First-principles data

ωB97X-D3(BJ) predicts that the PtH₃F₃···BH₂F product complex formed by gas-phase ligand exchange between PtH₂F₄ and BH₃ (singlet) has a scissile Pt–F bond distance of 2.12 Å, a Mayer bond order for the platinum–fluorine bond that undergoes cleavage in the reaction of 0.24, a scissile B–H bond distance of 2.09 Å, a Mayer bond order for the boron–hydrogen bond that undergoes cleavage in the reaction of 0.12, a Pt–H distance (bond formed in the reaction) of 1.55 Å and a Mayer bond order (MBO) of the Pt–H bond created during the reaction of 0.80.
ωB97X-D3(BJ) gives the gas-phase ligand-exchange reaction PtF₆ + SiH₂Cl₂ → PtClF₅ + SiH₂ClF a length of the first reactant's platinum–fluorine bond undergoing reaction of 1.82 Å, a Mayer bond order of the first reactant's reacting platinum–fluorine bond of 0.93, a Pt Hirshfeld charge (first reactant) of 1.05 e, a R_Si–Cl (reacting bond in reactant 2) of 2.04 Å, a Mayer bond order of the reacting Si-Cl bond in the second reactant of 1.18 and a q_Hirshfeld(Si) in reactant 2 of 0.35 e.